Crystal & Space group & System & Method & Remark & Result & measured \\
\hline
Al2Ge2O7 & C2/c & Al migration by the vacancy mechanism, charge: 3, path: the easiest & HSE06 on a learned potential's paths & - & E$_{m}$ 1.73 eV & - \\
germanium dioxide & - & germanium vacancy hopping, rutile, -4 charge state & RPA+ on r2SCAN's orbitals & not checked against measurements & energy barrier of the second-shortest elementary jump (3.43 Å) 3.08 eV & - \\
tantalum carbide & Fm$\bar{3}$m, cubic & vacancy-mediated gold diffusion on the tantalum sublattice, rock-salt & r2SCAN & - & E$_{m}$ (3D) 4.24 eV & - \\
aluminum arsenide & F$\bar{4}$3m, cubic & diffusion of interstitial hydrogen, zinc-blende, +1 charge state & HSE06 & - & E$_{m}$ (3D) 0.55 eV & - \\
Sr$_{2}$YFe$_{2}$AlO$_{7}$ & Ima2, orthorhombic & strontium vacancy hopping, ion charge: 2, path: the easiest & r2SCAN+U on a learned potential's paths & - & E$_{m}$ 0.79 eV & - \\
Y2O3 & - & Al migration by the interstitial mechanism, bixbyite, charge +1 & CCSD(T) embedded in RPA+ & this method missed its lab check & E$_{m}$ (3D) 0.90 eV & - \\
hafnium silicate & I4$_{1}$/amd, tetragonal & diffusion of interstitial helium, zircon-type, neutral & HSE06 & - & migration barrier along [0 0 1] 0.05 eV & - \\
hafnium oxide & - & diffusion of interstitial manganese, polar orthorhombic, +3 charge state, unpaired electrons: 4 & RPA+ on HSE06's orbitals & r2SCAN's barrier changed by +0.44 eV from the smaller supercell to the larger, so it may not be converged in the cell's size; r2SCAN's value in the smaller cell, where this and the later corrections are taken, differs from the larger cell's by 0.45 eV; this method missed its lab check & migration barrier along [0 0 1] 2.37 eV & - \\
weberite-type La$_{3}$TaO$_{7}$ & - & lanthanum vacancy hopping, ion charge: 3, path: the easiest & r2SCAN on a learned potential's paths & - & E$_{m}$ 1.77 eV & - \\
gold & Fm$\bar{3}$m, cubic & vacancy-mediated zinc diffusion on the gold sublattice, fcc & r2SCAN & - & E$_{m}$ (3D) 0.38 eV; energy of the highest saddle point for an impurity jump 0.23 eV; Q (diffusion) 0.79 eV; vacancy formation energy (E$_{vf}$) 0.46 eV; solute–vacancy pair binding energy (negative = repulsive) 0.05 eV & Au (phase not stated): activation energy of diffusion 158 kJ/mol (for Zn, 969 to 1287 K, radiotracer) \\
titanium dioxide & - & vacancy-mediated hafnium diffusion on the titanium sublattice, rutile, -4 charge state & RPA+ on r2SCAN's orbitals & this method missed its lab check & migration barrier along [0 0 1] 2.46 eV & - \\
magnesium oxide & - & diffusion of interstitial arsenic, rock-salt, -1 charge state & CCSD(T) embedded in RPA+ & this method missed its lab check & E$_{m}$ (3D) 1.03 eV & - \\
silicon carbide & - & diffusion of interstitial calcium, 3C, +2 charge state & HSE06 & this method missed its lab check & E$_{m}$ (3D) 1.46 eV & - \\
BaNiF4 & Cmc21 & Ba migration by the vacancy mechanism, charge: 2, path: the easiest & r2SCAN+U on a learned potential's paths & - & E$_{m}$ 1.65 eV & - \\
germanium & - & diffusion of interstitial indium, diamond-cubic, +1 charge state & r2SCAN & - & E$_{m}$ (3D) 1.23 eV & - \\
calcium metavanadate & C2/m, monoclinic & diffusion of interstitial calcium, ion charge: 2, path: the easiest & r2SCAN on a learned potential's paths & - & E$_{m}$ 0.82 eV & - \\